{"formula": "a-InGaZnO4 (cooling rate 3 K/ps)", "case": "Zn atom (bonded to 4 O at 1.90 to 1.97 Å), defect-free, quenched sample 2", "xc": "r2SCAN", "remark": "such values missed their lab check; a learned potential made the glass", "⁶⁷Zn quadrupolar coupling constant C_Q [MHz]": -13.7, "quadrupolar asymmetry": 0.14}